First-principles data

According to DFT (LDA), ordered Hf0.5Ti0.5N (P-6m2) (biaxially strained by -2% in the (11-20) plane) (remark: doubtful) has an average Fermi velocity of 4.378 10⁵ m/s.
At the DFT-PBEsol level, Ag2Co (Fm-3m) shows an average Fermi velocity of 1.628 10⁵ m/s, a spin polarization around the Fermi energy of -82.58 % and a highest spin magnetic moment among all atomic sites of 1.708 μB.
At the r²SCAN+rVV10 level, PbCuO2 (P4mm) shows an average Fermi velocity of 5.566 10⁵ m/s.
According to PBE+D3(BJ), AlAuO2 (P3m1) has an average Fermi velocity of 1.475 10⁵ m/s.